Calculated properties

orthorhombic Au3Pt2La [Imm2] by r2SCAN → reflectivity for light of wavelength 450 nm 56 %, reflectivity for light of wavelength 550 nm 53 %, reflectivity for light of wavelength 633 nm 55 %, reflectivity for light of wavelength 650 nm 56 %
cubic Fe2Mo [Fd-3m] by r2SCAN → reflectivity for light of wavelength 450 nm 62 %, reflectivity for light of wavelength 550 nm 64 %, reflectivity for light of wavelength 633 nm 61 %, reflectivity for light of wavelength 650 nm 60 %
TaB [Cmcm] by r2SCAN → reflectivity for light of wavelength 450 nm 45 %, reflectivity for light of wavelength 550 nm 54 %, reflectivity for light of wavelength 633 nm 56 %, reflectivity for light of wavelength 650 nm 56 %
cubic Al7Rh [Fm-3m] by r2SCAN → reflectivity for light of wavelength 450 nm 74 %, reflectivity for light of wavelength 550 nm 70 %, reflectivity for light of wavelength 633 nm 71 %, reflectivity for light of wavelength 650 nm 72 %
tetragonal GaCu2Li4Ge [P-4m2] by r2SCAN → reflectivity for light of wavelength 450 nm 29 %, reflectivity for light of wavelength 550 nm 84 %, reflectivity for light of wavelength 633 nm 89 %, reflectivity for light of wavelength 650 nm 90 %
orthorhombic PtRh5Mg6 [Immm] by r2SCAN → reflectivity for light of wavelength 450 nm 54 %, reflectivity for light of wavelength 550 nm 58 %, reflectivity for light of wavelength 633 nm 59 %, reflectivity for light of wavelength 650 nm 59 %
Ti8C5 [R-3m] by r2SCAN → reflectivity for light of wavelength 450 nm 41 %, reflectivity for light of wavelength 550 nm 43 %, reflectivity for light of wavelength 633 nm 45 %, reflectivity for light of wavelength 650 nm 47 %
monoclinic Sc6P5Cl [C2/m] by r2SCAN → reflectivity for light of wavelength 450 nm 37 %, reflectivity for light of wavelength 550 nm 35 %, reflectivity for light of wavelength 633 nm 33 %, reflectivity for light of wavelength 650 nm 32 %